Calculated properties

GGA-PBEsol gives K$_{2}$Te$_{5}$ (C2/m, No. 12) a volume of 36 Å³/atom. r²SCAN gives Cs$_{2}$NiBrCl$_{5}$ (I4mm, No. 107) (-1.2% biaxial strain in the (001) plane) a calculated smallest direct gap of 0.756 eV. PET-OMat-S (machine-learned potential) gives NiPd$_{5}$Si$_{3}$ (I$\bar{4}$m2, No. 119) a volume of 15 Å³/atom. r²SCAN predicts that PbHg$_{4}$SSe$_{4}$ (R3m, No. 160) has a density of states within about 0.2 eV of the Fermi level of 0.308 states/eV per atom. PET-MAD-S 1.6 (machine-learned potential) predicts that AgGeSeF (P4/nmm, No. 129) has a lowest optical phonon at the zone centre (negative if imaginary) of -177.5 cm⁻¹. GGA-PBEsol gives Si$_{2}$GeC$_{3}$ (Cm, No. 8) (+0.8% biaxial strain in the (100) plane) a volume of 11 Å³/atom. r2SCAN+rVV10 predicts that PbSnO3 (Fd-3m) has a density of states within about 0.4 eV of the Fermi level of 0.629 states/eV per atom. MACE-MPA-0 (machine-learned potential) predicts that Ge$_{2}$SnO$_{4}$ (C2/m, No. 12) has a volume of 15 Å³/atom. PET-OMat-S (machine-learned potential) predicts that CoNiRhSe4 (Cm) has a lowest optical phonon at the zone centre (negative if imaginary) of 51.51 cm⁻¹. RPA@PBEsol predicts that VAl2Fe (Cccm) (remark: doubtful: it includes the strain energy of another functional's geometry) has an energy of formation of -0.1 eV/atom. GGA-PBEsol predicts that MgSnPSb (I2$_{1}$2$_{1}$2$_{1}$, No. 24) has a volume of 29 Å³/atom. vdW-DF2 predicts that MgHgTe$_{2}$ (Pmn2$_{1}$, No. 31) (+0.75% uniaxial strain along [010]) has a mean electron mass of 0.06 m_e. HSEsol predicts that CuGe2 (C2/m) has a calculated band gap of 0.0 eV. r²SCAN gives fluorite TiO2 (Fm-3m) an energy of formation of -3.1 eV/atom. In the lab, TiO2 (phase not stated) shows a formation enthalpy of -944.7 kJ/mol (298 K). r²SCAN predicts that MgHf$_{3}$C (Pm$\bar{3}$m, No. 221) (remark: doubtful: two programs disagree under PBEsol) has a volume of 18 Å³/atom. GW (G0W0@HSE06) gives Ga$_{2}$In$_{4}$P$_{5}$As (P3m1, No. 156) a calculated smallest direct gap of 1.149 eV.